Simulation summary

Q: What does PBEsol give for Ba2CdB2O6 (C2/m)?
A: The theoretical smallest valence-to-conduction band gap at the same k-point is 3.273 eV.

Q: What does GW (G0W0@r²SCAN) give for ordered ZnS0.25Se0.75 (R3m)?
A: The theoretical smallest valence-to-conduction band gap at the same k-point is 2.666 eV.

Task: estimate the optB86b-vdW result for Mg2Al2S3Te2 (P-3m1) (-2.4% biaxial strain in the (0001) plane, other dimensions held).
Answer: theoretical smallest valence-to-conduction band gap at the same k-point 2.679 eV

Task: estimate the r²SCANh result for ScIn5N6 (P3m1).
Answer: theoretical smallest valence-to-conduction band gap at the same k-point 1.129 eV

Task: estimate the HSE06 result for Hg2InAlF4 (P1).
Answer: theoretical smallest valence-to-conduction band gap at the same k-point 0.941 eV

Q: What does DD-r²SCANH give for CsZn2GaSe4 (I222)?
A: The theoretical smallest valence-to-conduction band gap at the same k-point is 3.445 eV.

Q: What does PBEsol give for Hg2InAlI4 (P1) (+2.25% biaxial strain in the (001) plane)?
A: The theoretical smallest valence-to-conduction band gap at the same k-point is 1.790 eV.

Task: estimate the evGW@r²SCAN result for CsZn2BO3Cl2 (R32).
Answer: theoretical smallest valence-to-conduction band gap at the same k-point 8.154 eV

Q: What does WC give for trirutile ZnTa2O6?
A: The theoretical smallest valence-to-conduction band gap at the same k-point is 2.826 eV.
As measured, ZnTa2O6 (Pbcn) has a band gap of 4.36 eV.

Task: estimate the HSE06 result for Al5As3Se3 (Pmm2).
Answer: theoretical smallest valence-to-conduction band gap at the same k-point 2.148 eV

Q: What does HSE06 give for ordered AlAs0.4P0.6 (R3m)?
A: The theoretical smallest valence-to-conduction band gap at the same k-point is 3.045 eV.

Q: What does r²SCAN+SOC give for Ga3AlN3P (R3m) (+2% biaxial strain in the (0001) plane, other dimensions held)?
A: The theoretical smallest valence-to-conduction band gap at the same k-point is 0.492 eV.